* α-quartz SiO2 (P3221), (0001) surface, 7.3 Å film: r2SCAN+rVV10 (remark: doubtful: it includes the strain energy of another functional's geometry) surface energy γ 2.60 J m⁻² [observed: SiO2 (quartz, P3121): mean surface energy = 0.78 J/m² (powder)]
* Hf2S3Se (Cm), sheet, 1 layer: DFT (LDA) (remark: doubtful) IP 6.28 eV
* trigonal B2AlAsSb2 (#156): SevenNet-l3i5 (machine-learned potential) formation enthalpy 0.13 eV per atom
* C15 Mo2Zr (#227), Mn on the Mo site, 1 in every 16 substituted: DFT-PBE (remark: doubtful: it includes the strain energy of another functional's geometry) substitution energy E_sub 0.21 eV